Simulation summary

[one-shot HSE06 on r2SCAN+rVV10 orbitals and geometries] a free-standing (101) film of 6 cation layers cut from tetragonal (P42/nmc) ZrO2, indexed on a 3.6 × 3.6 × 5.2 Å cell, bare, doped with 2 Dy for Zr and 1 O vacancy per 45 Å² cell, dopants in the second cation layer (remark: not checked against measurements): Dy solution energy with bixbyite Dy₂O₃ as the Dy source and monoclinic ZrO₂ as the sink = -0.637 eV per Dy